Computed values

* CdSr2O2ClBr in I4mm: MACE-MPA-0 (machine-learned potential) cell volume per atom 22 Å³/atom
* cesium lead fluoride (Cs2PbF6) in P-3m1, under 6 GPa pressure: PBE0 calculated direct band gap 6.791 eV
* BeBa3N2O in P4/mmm: hybrid DFT (HSE06) (remark: without LO-TO splitting) highest-frequency Γ mode without LO–TO splitting 1206 cm-1
* Pb2CdSn2S5 in R-3m: r2SCAN+rVV10 heat of formation -0.6 eV/atom
* ordered In0.5Al0.25Ga0.25Te0.75Se0.25 in Cm: DFT (r2SCAN) heat of formation -0.5 eV/atom
* Mn2BaSbAs in I4mm: DFT-PBEsol (remark: not the ground state) lowest zone-center optical phonon frequency (negative if imaginary) 93.00 cm-1
* intermetallic CaSc2Ni3 in P4/mmm: DFT-PBEsol electronic DOS in a window of about ±0.2 eV centered on the Fermi energy 0.666 states/eV per atom, Hill shear modulus 36.13 GPa, Young's modulus (Voigt–Reuss–Hill average) 95.06 GPa, elastic stiffness constant C11 124.4 GPa, elastic stiffness constant C12 71.80 GPa, elastic stiffness constant C13 60.22 GPa
* Cu2HgO3 in R-3m: SevenNet-0 (machine-learned potential) cell volume per atom 12 Å³/atom
* Co2Si2Ge in P-3m1: DFT (LDA) electronic DOS in a window of about ±0.2 eV centered on the Fermi energy 0.337 states/eV per atom
* strontium tin telluride (SrSn2Te3) in P-3m1: DFT-PBEsol cell volume per atom 33 Å³/atom
* ordered Si0.5Ge0.5 in P-3m1, biaxially strained by +1.5% in the (0001) plane, cell otherwise fixed: Tersoff (force field) E(ε) − E(0) 6.332 meV/atom, mean in-plane stress σ∥ (positive = tensile) 3.079 GPa
* cesium lead antimonide (Cs2PbSb2) in Ibam: hybrid DFT (HSE06) heat of formation -0.4 eV/atom